Calculated properties

| formula | symmetry | system | theory | result |
|---|---|---|---|---|
| ordered Ga₀.₅Al₀.₅As | P3m1, trigonal | +1.5% equibiaxial strain in (0001), other strain components zero | DFT (PBEsol) | energy relative to the unstrained cell 5.112 meV/atom; mean in-plane stress, positive in tension 2.483 GPa |
| ordered Cd₀.₆Zn₀.₄Te | R3m, rhombohedral | -1.5% [112̄0] uniaxial strain | Stillinger-Weber (force field) | energy relative to the unstrained cell 1.364 meV/atom; uniaxial stress, positive in tension -0.911 GPa |
| WO3 | Pbcn | -1% uniaxial strain along [100] | DFT (PBEsol) | energy relative to the unstrained cell 0.169 meV/atom; uniaxial stress, positive in tension 0.681 GPa |
| Pb₆CdSe₇ | I4/mmm, tetragonal | +1% equibiaxial strain in (110), other strain components zero | DFT (PBEsol) | energy relative to the unstrained cell 2.396 meV/atom; mean in-plane stress, positive in tension 1.348 GPa |
| gallium arsenide | - | +1.5% [001] uniaxial strain | BLYP | energy relative to the unstrained cell 1.102 meV/atom; uniaxial stress, positive in tension 0.958 GPa |
| chalcopyrite magnesium silicon phosphide | - | +2% [110] uniaxial strain | SevenNet-0 (machine-learned potential) | energy relative to the unstrained cell 1.759 meV/atom; uniaxial stress, positive in tension 1.331 GPa |
| ordered Cd₀.₇₅Zn₀.₂₅O | P4̄3m, cubic | ε_biax = +1% in the (110) plane | vdW-DF3-opt1 | energy relative to the unstrained cell 1.011 meV/atom; mean in-plane stress, positive in tension 1.236 GPa |
| Fr₅CuO₂Te | P4/mmm, tetragonal | ε_biax = -2% in the (110) plane | r²SCAN+D3(BJ)-ATM | energy relative to the unstrained cell 3.303 meV/atom; mean in-plane stress, positive in tension -0.689 GPa |
| stannite Cu2HgGeS4 | I-42m | +1% biaxial strain in the (110) plane, other dimensions held | DFT (PBEsol) | energy relative to the unstrained cell 2.164 meV/atom; mean in-plane stress, positive in tension 1.742 GPa |
| ordered Ga₀.₆Al₀.₄P₀.₆Sb₀.₄ | Imm2, orthorhombic | -3% equibiaxial strain in (001), other strain components zero | r2SCAN meta-GGA | energy relative to the unstrained cell 23.54 meV/atom; mean in-plane stress, positive in tension -5.721 GPa |
| t-selenium | - | ε_biax = -2.25% in the (101̄0) plane | PET-OMat-S+D3(BJ) (machine-learned potential) | energy relative to the unstrained cell 3.329 meV/atom; mean in-plane stress, positive in tension -0.962 GPa |
| RuAl₂ | I4/mmm, tetragonal | -2.25% [110] uniaxial strain | GAM | energy relative to the unstrained cell 8.300 meV/atom; uniaxial stress, positive in tension -8.138 GPa |
| KNa₂BiBr₆ | R3, rhombohedral | ε_biax = +1.6% in the (0001) plane | r2SCAN meta-GGA | energy relative to the unstrained cell 1.299 meV/atom; mean in-plane stress, positive in tension 0.380 GPa |
| ordered Cd₀.₂Zn₀.₈S | R3m, rhombohedral | strained +1.8% in shear between [0001] and [112̄0] | PET-OMat-S (machine-learned potential) | energy relative to the unstrained cell 0.542 meV/atom; shear stress 0.455 GPa |
| Cu2SiS3 | Cmc21 | -1% biaxial strain in the (001) plane | r2SCAN meta-GGA | energy relative to the unstrained cell 1.994 meV/atom; mean in-plane stress, positive in tension -1.850 GPa |
| CuPbAsO4 | P-1 | -1.5% biaxial strain in the (001) plane | r2SCAN meta-GGA | energy relative to the unstrained cell 2.112 meV/atom; mean in-plane stress, positive in tension -1.554 GPa |
| orthorhombic cesium lead bromide | - | uniaxially strained by +1.6% along [001], zero transverse strain | vdW-DF3-opt2 | energy relative to the unstrained cell 0.765 meV/atom; uniaxial stress, positive in tension 0.414 GPa |
| ordered Mg₀.₅Hg₀.₅SnAs₁.₅P₀.₅ | P1, triclinic | ε_biax = +0.75% in the (001) plane | PET-OMat-S (machine-learned potential) | energy relative to the unstrained cell 0.636 meV/atom; mean in-plane stress, positive in tension 0.467 GPa |
| ordered In₀.₂Al₀.₈Sb₀.₂As₀.₈ | Imm2, orthorhombic | ε_biax = +0.5% in the (001) plane | r2SCAN meta-GGA | energy relative to the unstrained cell 0.403 meV/atom; mean in-plane stress, positive in tension 0.509 GPa |
| BeZnS2 | P-4m2 | +3% biaxial strain in the (001) plane | rSCAN | energy relative to the unstrained cell 11.27 meV/atom; mean in-plane stress, positive in tension 3.527 GPa |
| Zn2SSe | P-4m2 | +1.6% biaxial strain in the (001) plane | DFT (PBEsol) | energy relative to the unstrained cell 2.746 meV/atom; mean in-plane stress, positive in tension 1.308 GPa |
| BaSi6N8O | Imm2 | -3.6% biaxial strain in the (001) plane, other dimensions held | r²SCAN+rVV10+SOC | energy relative to the unstrained cell 48.37 meV/atom; mean in-plane stress, positive in tension -19.14 GPa |
| BeZnTe₂ | R3m, rhombohedral | ε_biax = +1.5% in the (0001) plane | r2SCAN meta-GGA | energy relative to the unstrained cell 4.040 meV/atom; mean in-plane stress, positive in tension 1.698 GPa |
| BeCd₃S₄ | P4̄3m, cubic | ε_biax = -0.5% in the (001) plane | MACE-MPA-0+D3(BJ) (machine-learned potential) | energy relative to the unstrained cell 0.208 meV/atom; mean in-plane stress, positive in tension -0.307 GPa |